Simulation summary

Calculations on the MoCl5···Si(OCH3)(OSiH3)3 reactant complex leading to Mo(OSi(OSiH3)3)Cl4 and CH3Cl in the gas phase (doublet; second reactant: a molecular model of a methoxy group; surface modeled: silica) with ωB97M-V//ωB97X-D3(BJ) (remark: not checked against measurements) yield a H(298 K) − ΣH(free reactants, 298 K) of -66.0 kJ/mol.